First-principles data

- TlMnBr4 in P-1: r2SCAN+U+rVV10 layer exfoliation energy 14.3 meV Å⁻², E_exfoliation 77 meV per atom, monolayer IP 6.57 eV, depth of the monolayer conduction band minimum below the vacuum level 6.20 eV
- C4H5CdClN2O3 in P2_1/c: r2SCAN+rVV10 layer exfoliation energy 28.5 meV Å⁻², E_exfoliation 50 meV per atom, monolayer IP 6.69 eV, depth of the monolayer conduction band minimum below the vacuum level 2.09 eV
- CrIrTe4 in C2/m: r2SCAN+rVV10 layer exfoliation energy 29.5 meV Å⁻², E_exfoliation 129 meV per atom, exfoliation energy of the unrelaxed monolayer 41.2 meV Å⁻², interlayer binding energy for an energetically more favourable stacking 30.4 meV Å⁻², monolayer density of states at the Fermi level 0.43 per eV per atom
- CrTi3S8 in R-3m: r2SCAN+rVV10 layer exfoliation energy 18.6 meV Å⁻², E_exfoliation 61 meV per atom, interlayer binding energy for an energetically more favourable stacking 21.5 meV Å⁻², monolayer density of states at the Fermi level 0.21 per eV per atom, work function of the layer 6.50 eV
- Li2TcI6 in R-3: r2SCAN+rVV10 layer exfoliation energy 13.8 meV Å⁻², E_exfoliation 67 meV per atom, monolayer IP 6.45 eV
- BaNi2 in P2_1/m: r2SCAN+rVV10 layer exfoliation energy 32.6 meV Å⁻², E_exfoliation 101 meV per atom, monolayer density of states at the Fermi level 0.99 per eV per atom, work function of the layer 2.54 eV, net moment μ_net of the free-standing layer 0.94 μB per formula unit
- NbWTe4 in Cm: r2SCAN+rVV10 layer exfoliation energy 23.9 meV Å⁻², E_exfoliation 92 meV per atom, exfoliation energy of the unrelaxed monolayer 29.3 meV Å⁻², monolayer density of states at the Fermi level 0.26 per eV per atom, work function of the layer 4.99 eV
- MoOF in P3m1: r2SCAN+U+rVV10 layer exfoliation energy 27.3 meV Å⁻², E_exfoliation 87 meV per atom, interlayer binding energy for an energetically more favourable stacking 30.4 meV Å⁻², vacuum level shift ΔE_vac across the layer 1.04 eV
- ordered ZrSe1.5S0.5 in Pmn2_1: r2SCAN+rVV10 layer exfoliation energy 17.2 meV Å⁻², E_exfoliation 70 meV per atom, vacuum level shift ΔE_vac across the layer 0.04 eV, layer thickness z_max − z_min from atomic coordinates 3.17 Å
- tungsten diselenide (WSe2) in R3m: r2SCAN+rVV10 layer exfoliation energy 22.5 meV Å⁻², E_exfoliation 71 meV per atom, monolayer IP 5.35 eV, depth of the monolayer conduction band minimum below the vacuum level 3.66 eV
- CrAsSe4 in C2/m: r2SCAN+rVV10 layer exfoliation energy 19.6 meV Å⁻², E_exfoliation 74 meV per atom, interlayer binding energy for an energetically more favourable stacking 19.9 meV Å⁻², monolayer density of states at the Fermi level 0.26 per eV per atom, work function of the layer 5.84 eV
- vanadium ditelluride (VTe2) in R-3m: r2SCAN+rVV10 layer exfoliation energy 21.2 meV Å⁻², E_exfoliation 80 meV per atom, interlayer binding energy for an energetically more favourable stacking 21.6 meV Å⁻²
- Zr2NbS6 in C2/m: r2SCAN+rVV10 layer exfoliation energy 20.3 meV Å⁻², E_exfoliation 75 meV per atom, interlayer binding energy for an energetically more favourable stacking 20.6 meV Å⁻², monolayer density of states at the Fermi level 0.33 per eV per atom, work function of the layer 5.51 eV
- tin diselenide (SnSe2) in R-3m: r2SCAN+rVV10 layer exfoliation energy 15.6 meV Å⁻², E_exfoliation 66 meV per atom, interlayer binding energy for an energetically more favourable stacking 17.1 meV Å⁻²
- Nb2NiTe6 in C2/m: r2SCAN+rVV10 layer exfoliation energy 21.9 meV Å⁻², E_exfoliation 87 meV per atom, monolayer density of states at the Fermi level 0.28 per eV per atom, VB–CB overlap (monolayer) 0.48 eV, work function of the layer 4.86 eV
- SrPb2O2Cl2 in C2/m: r2SCAN+rVV10 layer exfoliation energy 19.9 meV Å⁻², E_exfoliation 74 meV per atom, monolayer IP 6.40 eV
- Ce2ScI6 in C2/m: r2SCAN+rVV10 layer exfoliation energy 12.2 meV Å⁻², E_exfoliation 63 meV per atom, monolayer IP 3.89 eV
- bismuth selenide (Bi2Se3) in R-3m: r2SCAN+rVV10 layer exfoliation energy 18.2 meV Å⁻², E_exfoliation 54 meV per atom, monolayer IP 6.20 eV
- ScPSe2S2 in P-1: r2SCAN+rVV10 layer exfoliation energy 14.4 meV Å⁻², E_exfoliation 51 meV per atom, monolayer IP 6.44 eV, depth of the monolayer conduction band minimum below the vacuum level 4.66 eV
- Ca2RuGa in R3m: r2SCAN+rVV10 layer exfoliation energy 41.3 meV Å⁻², E_exfoliation 159 meV per atom, monolayer density of states at the Fermi level 0.75 per eV per atom, work function of the layer 2.69 eV, net moment μ_net of the free-standing layer 0.31 μB per formula unit
- Sr6RhPt in Amm2: r2SCAN+rVV10 layer exfoliation energy 46.8 meV Å⁻², E_exfoliation 250 meV per atom, monolayer density of states at the Fermi level 0.37 per eV per atom, vacuum level shift ΔE_vac across the layer 0.01 eV, layer thickness z_max − z_min from atomic coordinates 4.53 Å
- Ca4MgN in Cmcm: r2SCAN+rVV10 layer exfoliation energy 60.0 meV Å⁻², E_exfoliation 182 meV per atom, interlayer binding energy for an energetically more favourable stacking 64.6 meV Å⁻², monolayer density of states at the Fermi level 0.47 per eV per atom, work function of the layer 3.01 eV
- C3H5AgOS2 in P21/c: r2SCAN+rVV10 layer exfoliation energy 11.7 meV Å⁻², E_exfoliation 12 meV per atom, monolayer IP 3.96 eV, depth of the monolayer conduction band minimum below the vacuum level 1.99 eV
- Au2SnTe2 in R-3m: r2SCAN+rVV10 layer exfoliation energy 25.9 meV Å⁻², E_exfoliation 94 meV per atom, work function of the layer 4.65 eV, layer thickness z_max − z_min from atomic coordinates 4.63 Å, relaxation strain of the exfoliated layer -0.5 %
- palladium sulfite (PdSO3) in C2/m: r2SCAN+rVV10 layer exfoliation energy 18.1 meV Å⁻², E_exfoliation 40 meV per atom, monolayer IP 5.99 eV, depth of the monolayer conduction band minimum below the vacuum level 5.24 eV, layer thickness z_max − z_min from atomic coordinates 4.21 Å
- PbAtF in P4/nmm: r2SCAN+rVV10 layer exfoliation energy 16.7 meV Å⁻², E_exfoliation 50 meV per atom, monolayer IP 6.19 eV
- copper(II) hypophosphite (Cu(H2PO2)2) in P2_1/c: r2SCAN+rVV10 layer exfoliation energy 15.8 meV Å⁻², E_exfoliation 23 meV per atom, monolayer IP 5.57 eV, depth of the monolayer conduction band minimum below the vacuum level 3.68 eV, net moment μ_net of the free-standing layer 1 μB per formula unit
- C18H16CoN6O2S2 in P-1: r2SCAN+rVV10 layer exfoliation energy 16.2 meV Å⁻², E_exfoliation 25 meV per atom, monolayer IP 5.33 eV, depth of the monolayer conduction band minimum below the vacuum level 3.90 eV
- selenium (Se) in C2/m: r2SCAN+rVV10 layer exfoliation energy 17.8 meV Å⁻², E_exfoliation 112 meV per atom, monolayer IP 5.30 eV, depth of the monolayer conduction band minimum below the vacuum level 3.69 eV
- Ba(NH3)2S2 in P-1: r2SCAN+rVV10 layer exfoliation energy 21.1 meV Å⁻², E_exfoliation 37 meV per atom, monolayer IP 3.06 eV, depth of the monolayer conduction band minimum below the vacuum level 1.18 eV
- Gd2CCl2 in P-3m1: r2SCAN+rVV10 layer exfoliation energy 14.1 meV Å⁻², E_exfoliation 34 meV per atom, monolayer IP 5.95 eV, depth of the monolayer conduction band minimum below the vacuum level 4.87 eV, layer thickness z_max − z_min from atomic coordinates 6.25 Å
- YBiOSe2 in P4/nmm: r2SCAN+rVV10 layer exfoliation energy 32.5 meV Å⁻², E_exfoliation 52 meV per atom, monolayer IP 5.21 eV, depth of the monolayer conduction band minimum below the vacuum level 4.05 eV